a suspended 6-cation-layer-thick TiO2 membrane cut parallel to the (001) plane of anatase (I41/amd) (2×2 cell, with 1 NH3 taken up on each face per 57 Å² cell) was studied in LDA on r2SCAN+rVV10 geometries (remark: not checked against measurements; these methods wrongly put other TiO2 phases below rutile), where its total energy referenced to the bulk P42/mnm rutile phase and isolated NH3 molecules (T = 0 K) equals 228.3 meV per cation and its relative energy of the corresponding bulk phase (bulk rutile, P42/mnm, taken as zero) equals -35.8 meV per cation.